Formula  Method  Remark  Result
MoOF₄ + SiH₄ → MoH(SiH₃O)F₄ (addition, gas phase)  PW6B95-D3(BJ)//ωB97X-D3(BJ)  not checked against measurements  activation enthalpy at 298 K (from separated reactants, singlet path) 129.9 kJ/mol
gas-phase reaction Rh(EtCp)(C2H4)2 + NH3 → Rh(NH2)(C2H4)2 + EtCpH  ωB97M-V//PBE0-D3(BJ)  not checked against measurements; the saddle lies below the separated products; the barrier from the reactants' complex may be much higher  activation enthalpy at 298 K (one step, from separated reactants) 166.1 kJ/mol; Gibbs energy of activation at 298 K and 1 bar (one step, from separated reactants) 212 kJ/mol; Gibbs energy of activation at 500 K and 1 bar (one step, from separated reactants) 244 kJ/mol; Gibbs energy of activation at 700 K and 1 bar (one step, from separated reactants) 276 kJ/mol